crystal & symmetry & case & theory & calculated Eg [eV] & experiment \\
\hline
MoN & Pnma, No. 62 & -2.4% uniaxial deformation along [001], cell otherwise fixed & LAK & 0.00 & unstrained MoN (phase not stated): band gap 0 eV (a metal, no gap) \\